Simulation summary

According to MACE-MPA-0 (machine-learned potential), a (11-20) slab of GaPbIO6 (space group P312) (thickness t = 7.8 Å) has a specific surface energy of 0.8 J m⁻².
At the HISS level, a (010) slab of cesium tribromide (space group Pnma) (thickness t = 13.1 Å) (remark: doubtful: it includes the strain energy of another functional's geometry) shows a specific surface energy of 0.1 J m⁻².
According to DFT (r2SCAN), a (010) slab of FeCo6Ni2 (space group Immm) (thickness t = 11.0 Å) has a specific surface energy of 2.6 J m⁻².
According to DFT (r2SCAN), the (100) surface of LaRuGe (space group P4/nmm) (12.9 Å film) has a specific surface energy of 1.2 J m⁻².